Simulation summary

According to r²SCAN, Nb2MnRu (P4/mmm) has a wavelength of the dip in reflectivity of 390 nm and a dip reflectivity R_dip of 57 %.

At the r²SCAN level, BiF₄ (I4₁/amd) shows a wavelength of the dip in reflectivity of 680 nm and a dip reflectivity R_dip of 2 %.